Calculated properties

With HSE06 ΔSCF on r²SCAN geometries, we obtain for a Ga atom (neighbours O at 1.87, 1.89, 1.96, 1.97 and 2.03 Å; nearest metal Ga at 2.97 Å; 3.92 Å from the defect) at an O vacancy (charge +2; the missing O was bonded to 3 Ga; nearest metals Ga at 2.1 Å, Ga at 2.4 Å, Ga at 3.0 Å, Ga at 3.1 Å and Ga at 3.6 Å) in amorphous In-Ga oxide (In:Ga = 1:5) (remark: not checked against measurements; a learned potential made the glass; includes a lasting rearrangement of the glass; without the cell's charged background, about 0.2 eV higher per unit of positive charge) a Ga 2p XPS binding energy shift vs. the mean over Ga atoms in the defect-free film of -0.39 eV. Calculations on F at the O position neighboring Sc at the Hf position in ordered Hf$_{0.5}$Zr$_{0.5}$O$_2$ in Pc (polar orthorhombic phase, Hf and Zr in alternate (001) planes, charge +1, spin 1/2, on the O site with 2 Hf and 1 Zr at a mean 2.11 Å, about C1 symmetry, nucleus: Hf with 7 O at 2.02 to 2.26 Å, 3.18 Å from the atom with the most spin) with r²SCAN on HSE06 geometries (remark: a lower, rearranged state exists; the isotropic part lacks core polarization) yield an isotropic component of the ¹⁷⁷Hf hyperfine tensor of -2.17 MHz and a dipolar ¹⁷⁷Hf hyperfine coupling constant T (A∥ = a$_{iso}$ + 2T) of 0.34 MHz.